First-principles data

sodium lead oxide (Na5PbO5) (space group C2/m) by DFT (r2SCAN) → μ_0M_s 0.076 T, P(EF) -100 %